First-principles data

Formula; Space group; Theory; Result
Nb₂CSi; #25; LDA; "DOS near EF (about ±0.2 eV) 0.632 states/eV per atom; mean magnitude of the group velocity on the Fermi surface 2.641 10⁵ m/s"
AlInGa₂Sb₃As; #8; r²SCAN; cell volume per atom 28.8 Å3/atom
HfZr3N; Pm-3m; PET-OMAD-S (machine-learned potential); bulk elastic modulus 133 GPa
Ca₃FeCu₂O₆; #12; r²SCAN; "density 4.694 g/cm³; mean NN distance 2.035 Å; lattice parameter a 8.346 Å; lattice constant b 5.448 Å; c-axis lattice parameter 6.316 Å; lattice parameter β (conventional cell) 100.5 degrees"